K-Mg-Bi compound KMgBi in P4/nmm, tetragonal | PBEsol | volume 33 Å³ per atom
IrHf2NbO8 (iridium hafnium niobium oxide) in Cmm2, orthorhombic | r2SCAN | volume 12 Å³ per atom